First-principles data

Crystal  Space group  System  Theory  Result
C<sub>4</sub>Ge<sub>3</sub>Si<sub>5</sub>  No. 6  at 5 GPa  PBE  first-shell Si bond distance (max.) 2.533 Å; ΔV/V -3.975 %
InAuN₂  R-3m  -  vdW-DF-cx  DOS near E<sub>F</sub> (about ±0.2 eV) 0.580 states/eV per atom; Fermi velocity averaged over the Fermi surface 5.031 10⁵ m/s